First-principles data

We ran mTASK on AgTlS [Pnma] and found that its calculated smallest valence-to-conduction band gap at the same k-point is 1.070 eV.

When Li4TeSeS4 [C2/m] is calculated with WC, the calculated smallest valence-to-conduction band gap at the same k-point is 1.385 eV.